one-shot HSE06 on r2SCAN+rVV10 orbitals and geometries gives a freestanding (011)-oriented monoclinic HfO2 (P21/c) thin film with a thickness of 8 cation layers (adsorbate density 2 H2O/37 Å² on each face) (remark: not checked against measurements; sensitive to the arrangement of H) a change in ionization potential relative to the bare film (from the bulk VBM, averaged over both surfaces) of 0.42 eV.

r2SCAN with semicore states predicts that an O atom (bonded to 1 In, 1 Ga and 1 Zn at 1.83 to 2.10 Å) (the higher in coupling of 2 such) in amorphous InGaZnO4 (cooled at 3 K/ps) (defect-free, quenched sample 1) (remark: such values missed their lab check; a learned potential made the glass) has an electric quadrupole coupling constant C_Q of the O-17 nucleus of 4.91 MHz.

rev-vdW-DF2 gives the surface reaction CHCC_ads → CHC_ads + C_ads over Ru(10-11) (remark: this method missed its lab check) a forward barrier Ea,fwd, referenced to the adsorbed reactant of 0.91 eV.

ωB97M-V/SMD//B3LYP-D4 with no outer waters predicts that aqueous [Zr(NO3)(OH)3(H2O)2] (distorted octahedral, singlet, ligand bound by 1 O; ligand, in any protonation state: nitrate) has an orbital energy of the HOMO of -10.683 eV, a LUMO energy level (E_LUMO, potentially a diffuse state) of 0.533 eV, a continuum solvation energy of -165.2 kJ mol⁻¹ and a dipole moment μ of 12.64 D.

LAK + Boltzmann transport with a constant mean free path gives Pt2Sn3 [P63/mmc] (r²SCAN geometry) (remark: the same calculation in r2SCAN missed its lab check; so anisotropic that a polycrystal's value can lie far from the mean) an ordinary Hall effect (OHE) coefficient in a weak a-axis magnetic field at 295 K (negative for electrons) of 0.871 ×10⁻¹⁰ m³/C, an ordinary weak-field Hall coefficient at 295 K with the field along the c axis (negative for electron-like carriers) of 1.09 ×10⁻¹⁰ m³/C and an ordinary Hall effect (OHE) coefficient averaged over orientations at 295 K (weak field, negative for electrons) of 0.945 ×10⁻¹⁰ m³/C.

DFT (r2SCAN) gives the point defect Cr_Zr in monoclinic ZrO2 [P21/c] (net spin moment: 1 μB for charge +1, 2 μB for charge 0) (remark: such values missed their lab check) an effective phonon energy at charge +1, +1/0 configuration coordinate of 34 meV, a reorganisation energy λ for q = 0, starting at the q = +1 equilibrium geometry of 1.08 eV, a Huang–Rhys factor on the q = 0 potential energy surface, starting from the q = +1 structure of 27, an effective phonon energy at charge 0, +1/0 configuration coordinate of 34 meV and an emission linewidth at 0 K for electron capture by the +1 charge state of 0.54 eV.

ωB97X-D3(BJ) gives the transition state of the gas-phase abstraction Nb((CH3)3CN)(N(CH3)2)3 + H → Nb((CH3)3CN)(CH3NCH2)(N(CH3)2)2 + H2 (S = 1/2 pathway) a C-H distance (breaking bond) of 1.25 Å, a Mayer bond order of the scissile carbon–hydrogen bond of 0.63, a length of the forming H–H bond of 1.09 Å and a Mayer bond order of the forming H-H bond of 0.32.

detailed balance with unit sticking on rev-vdW-DF2 predicts that BH2N(CH3)2 adsorbed on Mo(321) (remark: this method missed its lab check on binding energies) has a log10 of the rate constant for desorption in s⁻¹ at 200 °C of -7.0, a log10 of the rate constant for desorption in s⁻¹ at 300 °C of -2.7 and a log10 of the rate constant for desorption in s⁻¹ at 400 °C of 0.3.

r2SCAN+rVV10 predicts that layered hexagonal (held flat) Al0.67Sc0.33N with Ca on 2.08% of the cation sites and Hf on 2.08% of the cation sites (stress-free, one quasi-random Al30Sc16HfCaN48 cell) has an effective coordination number of Al of 4.5, a mean bond length around Al of 1.980 Å, an effective coordination number of Sc of 4.8, a mean bond length around Sc of 2.116 Å, an effective coordination number of Ca of 4.9 and a mean bond length around Ca of 2.256 Å.

r2SCAN+rVV10 predicts that a surface N atom (bonded to 2 H and Si, and to Mg of the adsorbate; 0.8 Å below the adsorbate-free surface's top heavy atom; one of 2 alike) beside intact adsorbed MgCp2 on NH2/NH-terminated a-Si3N4 (4.3 NH2 nm⁻², 4.3 NH nm⁻²) (areal coverage of 0.86 per square nanometer) (remark: one small patch, and a learned potential made the glass; the surface is metastable, as it has a lower form; partly dissociated, with a bond stretched by over 18%) has a d_N-H of 1.02 Å, a d_N-Si of 1.78 Å and a N–Mg(ads) bond length of 2.18 Å.

a mean-field microkinetic model on optB88-vdW//rev-vdW-DF2 (worse than guessing on published processes) gives the WSi2 film grown by thermal ALD from sequential W(CO)6 and Si3H8 exposures, in that order, on Si-terminated tetragonal-phase WSi2(112) (doses: 10 Pa for 2 s then 100 Pa for 10 s, with 5 s purges) (remark: this model missed its lab check; growth from the precursor alone may be false; the model has no sink for the precursor's carbon, so any that stays limits growth; saturation is unsure, as dense layers rebuild the surface; no growth of WSi2, with solid SiC favoured; that may be false, as this functional puts deposition too far uphill; not yet steady) a net number of Si atoms deposited per unit area per cycle at 200 °C of 0.037 atoms/nm² and a net number of W atoms deposited per unit area per cycle at 200 °C of 0.019 atoms/nm².

r2SCAN+rVV10 gives wurtzite GaN with Mg on 25% of the cation sites and Nb on 12.5% of the cation sites (stress-free, one quasi-random Ga30Mg12Nb6N48 cell) a crystal density of 5.207 g cm⁻³, an effective polar phonon frequency (⊥ c) of 523 cm-1 and a c-axis effective polar phonon wavenumber of 479 cm-1.

HSE06//r2SCAN+rVV10 gives the removal of one surface atom as H2O(g) on rearranged F-containing amorphous SiO2 after adsorption of 5.5 HF/nm² (periodic surface cell, 1.45 nm² in area) (remark: not checked against measurements; a rebuilt layer, which a real surface needn't reach; an upper bound; one patch of a glass that a learned potential made) a lowest-energy removal cost among the sites examined, any ligands taken off the surface of 0.53 eV.

PBEsol ΔSCF on r2SCAN+rVV10 geometries predicts that a surface Ru atom (bonded to 6 Al and 4 Ru, and to 2 Cl of the adsorbate; 0.2 Å above the adsorbate-free surface's top heavy atom) beside reacted NbCl5 (split into Cl3Nb (on Al and Ru) and 2 × Cl (on Al and Ru)) on clean (110)-oriented RuAl surface (areal coverage of 1.00 per square nanometer) (remark: its lab check passed, but had no case like this; other products may be lower) has a ruthenium 3d5/2 core-electron binding energy shift (ΔCEBE) from the same level in the substrate of 0.18 eV.

r2SCAN+rVV10 gives a Ge dangling bond (backed by three Ge) near the interface of GeO2 on Ge(001) (1.5 Å into the Ge from interface 2, total charge 0, reaction: Ge• + H2O → Ge-OH + H) (remark: one path at one site in one model; the released atom ends up bonded, not free; an end point may not be fully relaxed; the path dips below its end; not checked against measurements) a reaction energy ΔEr (EFS − EIS) of 1.02 eV.

DD-r2SCAN predicts that the point defect V_O in α-Al2O3 (most stable geometry for each charge state) (remark: not checked against measurements) has a (+2/+1) level relative to the valence band maximum of 4.44 eV, a ∂(ε(+2/+1) − E_VBM)/∂P of -19 meV/GPa and a pressure coefficient of the (+2/+1) transition level relative to the conduction band, as depth below the CBM of 69 meV/GPa.

r2SCAN+rVV10//rev-vdW-DF2 predicts that the (10-11) surface of NbSi2 [P6422] (outer planes as cut: Nb/NbSi/Si/Si at depths of 0.0/0.6/1.1/1.7 Å) (remark: not checked against measurements) has an electron work function of 3.60 eV. Experiment gives NbSi2 (P6222) a work function of 4.18 eV (298 K).

r2SCAN with HSE06 band edges gives substitutional B on the Dy site in bixbyite dysprosium oxide (on the 8a site with 6 O neighbours at a mean 2.28 Å) (remark: an unsure finite-size correction; the carriers may be the host's own; a charge may not be stable; the host's gap may be too narrow; the carriers probably lie mostly on the host's atoms; 4f levels left out) a (+4/+3) level relative to the valence band maximum of 0.54 eV and a (+4/+3) level's depth below the conduction band minimum of 4.91 eV.

LAK on r2SCAN geometries predicts that an O atom (neighbours Ga at 1.94 Å (which has 4 O), Zn at 2.00 Å (4 O), Zn at 2.03 Å (4 O), Zn at 2.09 Å (4 O); 2.73 Å from the defect) at an O vacancy (charge +1; the missing O was bonded to 1 In, 1 Ga and 2 Zn; nearest metals Ga at 1.8 Å, Zn at 2.2 Å, In at 2.5 Å, Zn at 2.6 Å and Zn at 3.2 Å) in a-InGaZnO (In:Ga:Zn = 1:1:4) (remark: a learned potential made the glass; this form is never the stable one in HSE06) has a s-like net spin within the atom's PAW radius of 0.007 electrons and a p-electron spin moment of the atom within its PAW sphere of 0.065 electrons.

ωB97M-V/SMD//B3LYP-D4 predicts that Si(SiH3)(SnH3)(OH)-H + HF2⁻ (aqueous Si-H cleavage, SiGeSn cluster model) (extra explicit H2O: 3, etchant: 1 mol/L, pathway: direct, no adduct) (remark: this method missed its lab check; a lower path may exist) has a gas-phase electronic contribution to the activation free energy at 25 °C of -15.5 kJ mol⁻¹, a ΔΔG‡_solv (continuum model, 25 °C) of 86.7 kJ mol⁻¹, a zero-point correction to the Gibbs free energy barrier at 25 °C of -3.5 kJ mol⁻¹, a thermal enthalpy term ΔH‡_therm of the Gibbs energy of activation at 25 °C of 1.3 kJ mol⁻¹ and an entropy correction (-TΔS) to the Gibbs activation energy at 25 °C of 51.5 kJ mol⁻¹.

hybrid DFT (HSE06) predicts that a V_O-V_O pair in C-type Y2O3 (spin-1/2 center with charge +1 and roughly C2 symmetry) has a total net spin on oxygen atoms of 0.17 electrons and a total net spin on yttrium atoms of 0.83 electrons.

DFT (r2SCAN) gives CoSi2 [Fm-3m] (CaF2 prototype, tensile axis ∥ [100], constant hydrostatic P = 8 GPa, other σij relaxed, σ = ε = 0 under pressure alone) (remark: run without spin, though a magnetic state lies lower at the highest stress; past the first instability in r2SCAN) a transverse strain along [010] at 30% tensile strain of -8.0 %, a transverse strain along [010] at 32.5% tensile strain of -8.4 %, a transverse strain along [010] at 35% tensile strain of -8.7 %, a transverse strain along [010] at 37.5% tensile strain of -9.0 %, a transverse strain along [010] at 40% tensile strain of -9.3 % and a transverse strain along [010] at 42.5% tensile strain of -9.5 %.

r2SCAN+rVV10 predicts that the point defect F_i in ZB InAs has a Bader charge on F for defect charge state q = -1 of -0.85 e.

detailed balance with unit sticking on optB88-vdW//rev-vdW-DF2 predicts that adsorbed NO on Ni(111) (remark: the same calculation in rev-vdW-DF2 missed its lab check on binding energies) has a log10 of the rate constant for desorption in s⁻¹ at 200 °C of -10.2, a log10 of the rate constant for desorption in s⁻¹ at 300 °C of -5.6 and a log10 of the rate constant for desorption in s⁻¹ at 400 °C of -2.3.

r2SCAN-D4//PBE0-D3(BJ) predicts that the gas-phase reaction SiH3N(CH3)2 → SiH2N(CH3)2 + H (remark: not checked against measurements) has an enthalpy change for the reaction at 298 K of 351.1 kJ mol⁻¹.

HSE06 on r2SCAN+rVV10 geometries gives the anatase polymorph of TiO2 with substitution of 1 Ti by Nd and 1 O by F in every 8 formula units (most stable configuration found, cell and ions fully relaxed, Cm symmetry) (remark: not checked against measurements; its symmetry isn't settled; 4f levels left out) a calculated bandgap of 3.73 eV.

rev-vdW-DF2 gives Mo(NH3)(CO)2* → Mo(CO)2* + NH3* on the Mo/N-terminated β-Mo2N(001) surface (remark: this method puts whole depositions too far uphill; the surface itself rearranges; the program warned about an electronic state) a ΔE of reaction with adsorbates at infinite separation of 0.10 eV.

rev-vdW-DF2 gives the TiI2–TiSi2(131) adsorption system (Strukturbericht C54 substrate, Si/Ti termination, Miller indices in the a < b < c setting) a d_min(Ti–Si), adsorbate Ti to surface Si of 2.53 Å, a shortest bond between an Ti atom of the adsorbate and an Ti atom of the surface of 2.99 Å, a d_min(I–Ti), adsorbate I to surface Ti of 2.80 Å and a d(Ti–I) in the adsorbate of 2.72 Å.

harmonic transition-state theory on r2SCAN+rVV10//rev-vdW-DF2 predicts that ScI* dissociation to Sc* + I* at the Al/Sc-terminated Al3Sc(111) surface (remark: the same calculation in rev-vdW-DF2 missed its lab check on barriers; no saddle was found on the path) has a log10 of the forward rate coefficient in s⁻¹ at 200 °C of 2.5, a log10 of the forward rate coefficient in s⁻¹ at 300 °C of 4.5, a log10 of the forward rate coefficient in s⁻¹ at 400 °C of 5.8 and a log10 of the reverse reaction rate per site in s⁻¹ at unit coverages and 300 °C of 12.6.

rev-vdW-DF2 predicts that atomic H adsorbed on Mo/Si-terminated tetragonal MoSi2(110) has a d_min(H–Mo), adsorbate H to surface Mo of 1.76 Å.

harmonic transition-state theory on rev-vdW-DF2 gives the decomposition of adsorbed SiI3OC(CH3)(CHC(CH3)(O)) to adsorbed acetylacetonate and adsorbed SiI3 on the silicon-terminated (111) surface of NiSi2 (acac: acetylacetonate) (remark: this method missed its lab check on barriers; only an estimate, as no saddle converged) a log10 of the reverse reaction rate per site in s⁻¹ at unit coverages and 300 °C of 3.1 and a log10 of the reactive sticking probability at 300 °C of 0.0.

HSE06-D3(BJ)//r2SCAN+rVV10 predicts that the reaction AlCH3(g) + H* → AlH(CH3)* (insertion in a surface bond) at a surface Si atom on H-covered 4H-SiC(0001) (0.98 nm² cell) (remark: not checked against measurements) has a barrier height referenced to the adsorbed state of 0.52 eV, a TS energy vs. separated reactants of 0.10 eV, a reverse barrier from an intermediate of 1.59 eV and an overall reaction barrier, maximum energy rise from any state to a subsequent state of 0.52 eV.